Calculated properties

Calculations on BaPb (Cmcm, no. 63) with DFT (r2SCAN) yield a mean Bader charge (Ba) of 1.18 e and a mean Bader charge (Pb) of -1.18 e. Calculations on Nb₄ZnInC₂ (P6̄m2, no. 187) with DFT (r2SCAN) yield an interband ε2 (0.5 eV) of 35, an interband ε2 (0.75 eV) of 33, an interband ε2 (1 eV) of 37, an interband ε2 (1.25 eV) of 33, an interband ε2 (1.5 eV) of 29 and an interband ε2 (2 eV) of 17. With DFT (r2SCAN), we obtain for CaIn₆Ga (P4/mmm, no. 123) a width of hyperbolic range of 0.00 eV and a mean interband ε2 from 800 to 2500 nm of 75. Calculations on Y₄AlSi₄ (C2/m, no. 12) with DFT (r2SCAN) yield an absorption of a small sphere in water (400 to 700 nm) of 13 μm²/μm³ and an absorption of a small sphere in water (700 to 1350 nm) of 5.9 μm²/μm³. Calculations on KTlTeSe₄ (Cm, no. 8) with hybrid DFT (HSE06) yield a calculated band gap of 1.2 eV. With DFT (r2SCAN), we obtain for WCrB (Pnma, no. 62) a reflectance (450 nm) of 51 %, a reflectance (550 nm) of 52 %, a reflectance (633 nm) of 54 % and a reflectance (650 nm) of 54 %. With DFT (r2SCAN), we obtain for Ca₂ZnMoO₆ (R3, no. 146) an electron density of states mass of 15 m_e, an effective density of conduction states at 300 K of 1.5e+21 per cm³, a distance to the next conduction band of 0.05 eV, a hole mass of 2.3 m_e, a hole density of states mass of 7.5 m_e and an effective density of valence states at 300 K of 5.1e+20 per cm³. Calculations on C12H14Cl2N2Sn (P21/c) with hybrid DFT (HSE06) yield a calculated least direct gap of 3.62 eV, a calculated band gap with spin-orbit coupling of 3.58 eV and a calculated least direct gap with spin-orbit coupling of 3.62 eV.